Calculated properties

With CCSD(T)//ωB97X-D3(BJ), we obtain for the gas-phase dissociative ionization e⁻ + SeMe(OSiMe3) → Se(OSiMe3)⁺ + CH3 + 2 e⁻ (remark: not checked against measurements) a thermochemical threshold energy at 0 K of 10.67 eV.
Calculations on the gas-phase dissociation Co(MeCp)(chd)⁻ → Co(chd)⁻ + MeCp (chd: 1,3-cyclohexadiene) with ωB97M-V//ωB97X-D3(BJ) (remark: not checked against measurements; the double hybrid and the other functionals disagree; a ground state's spin is unsure) yield a dissociation energy at 0 K of 3.76 eV.
With HSE06 hybrid DFT, we obtain for a F–vacancy defect pair (F_O–V_La) in hexagonal La₂O₃ (charge -3, spin 1/2, on the O site with 4 La at a mean 2.39 Å, about Cs symmetry, nucleus: La with 7 O at 2.32 to 2.72 Å, 6.75 Å from the atom with the most spin) (remark: hardly checked against measurements for such a metal; the orbital term is left out, and may be large; the isotropic part lacks core polarization) a principal ¹³⁹La hyperfine value (smallest in size) of 16.2 MHz, a principal ¹³⁹La hyperfine value (middle in size) of 17.0 MHz and a principal ¹³⁹La hyperfine value (largest in size) of 17.3 MHz.
Calculations on transition state 4 for F⁻-mediated Si-N bond scission in SiF₃-NHSi(CH₃)₃, a cluster model of SiCN, in aqueous solution (3 further explicit waters, etchant at 1 mol/L, associative path; at this point: Si-N breaks) with B3LYP-D4/C-PCM yield a Si-N distance (bond to the leaving group) of 3.202 Å and a magnitude of the imaginary frequency of 54 cm-1.
Calculations on a C atom (in C6H14N; bonded to 3 H and C; one of 4 alike) of the adsorbed product of the step SiH3(NiPr2) → SiH3* + NiPr2* on bare TiN(100) (coverage 0.86 per nm²) with r2SCAN ΔSCF on r2SCAN+rVV10 geometries (remark: its lab check passed, but had no case like this; the product may have lower forms; the hole is probably overscreened in this small cell) yield a core-level C 1s binding energy (from the Fermi level, calibrated to one measured line) of 285.34 eV.
Calculations on the reaction Al(CH3)3* → Al(CH3)2* + CH3* on Al-terminated RuAl(100) precovered with 2.5 Me-amd per nm² (1.61 nm² cell, Me-amd: N,N'-dimethylacetamidinate) with optB88-vdW//rev-vdW-DF2 (remark: the same calculation in rev-vdW-DF2 missed its lab check on clean surfaces' barriers; the layer rearranges into a higher form than its reference, and a lower one may exist; any barrier to entering the layer is left out) yield an energy of the transition state relative to the gas-phase reactant of -0.18 eV.
Calculations on the reaction Ni(dmap)2(g) + 1/2 [Al(N(CH3)2)3]2(g) → Ni(s) + Al(N(CH3)2)2(dmap)(g) + Hdmap(g) + CH3NCH2(g) (Hdmap: 1-dimethylamino-2-propanol, dmap: 1-dimethylamino-2-propoxide) with r2SCAN+rVV10//rev-vdW-DF2 (remark: this method missed its lab check, putting depositions too far uphill) yield an electronic reaction energy of 0.37 eV, a reaction free energy with each gas at 1 bar (200 °C) of -1.24 eV, a reaction free energy with each gas at 1 bar (300 °C) of -1.55 eV and a reaction free energy with each gas at 1 bar (400 °C) of -1.86 eV.
Calculations on the surface reaction MoBr₃(a) → MoBr₂(a) + Br(a) on the Si termination of Mo₃Si(110) in the presence of 17.7 preadsorbed Si atoms per nm² (surface cell area 1.35 nm²) with harmonic transition-state theory on optB88-vdW//rev-vdW-DF2 (remark: the same calculation in rev-vdW-DF2 missed its lab check on clean surfaces' barriers; the surface itself rearranges; the search may have missed a lower arrangement of the layer) yield a log10 of the backward rate constant in s⁻¹ (300 °C, per site at unit coverages) of 9.5.
With PBEsol on r2SCAN geometries, we obtain for Ag diffusion by exchange with a vacancy in orthorhombic RhSi [Pnma] (substitutional on the Si site, paired with a Si vacancy, b < a < c setting, chemical potentials limited by the elemental phases or spontaneous vacancy formation, competing compounds neglected) (remark: the same calculation in r2SCAN missed its lab check; diffusion in real samples may be far faster) an activation energy of diffusion with equilibrium vacancies (Rh-rich) of 1.95 eV and an activation energy of diffusion with equilibrium vacancies (Si-rich) of 3.72 eV.
With CCSD(T)//ωB97X-D3(BJ), we obtain for the gas-phase protolysis Rh(CH2CHCHCH2)Cp + CH3C(O)OH → Rh(CH2CHCHCH2)(CH3C(O)O) + CpH (remark: the same calculation in ωB97M-V missed its lab check on transition metals' reaction enthalpies) a reaction enthalpy at 298 K of 101.6 kJ/mol.
Calculations on an O atom (bonded to 1 Ga and 2 Zn; 2.61 Å from the defect) at interstitial H (charge +1; as a hydroxyl; nearest metals Ga at 2.4 Å, Ga at 2.5 Å, Ga at 2.6 Å, Zn at 2.9 Å and Zn at 3.1 Å) in a-Ga-Zn-O (cation ratio Ga:Zn = 1:1) with LAK on r2SCAN geometries (remark: such values missed their lab check; a learned potential made the glass; includes a lasting rearrangement of the glass; the sign means little, as η is near 1) yield a quadrupole coupling C_Q of ¹⁷O of -4.47 MHz.
Calculations on a perovskite SrZrO₃ supercell of 8 formula units with 1 Zr replaced by Al and another 1 by Ta (lowest-energy configuration in the search, zero-stress geometry, symmetry P1̄) with DFT-LDA (remark: not checked against measurements) yield a calculated band gap of 3.3 eV.